Calculated properties

According to DFT-PBEsol, the point defect Lu_{Sc} (site 2 of 3) in Sc3In2Al3N8 (space group P3m1) (16.7% Lu substitution) has a calculated widest gap in the density of states around E_F of 1.141 eV and a calculated energy separation between the highest filled and lowest empty states of 1.141 eV.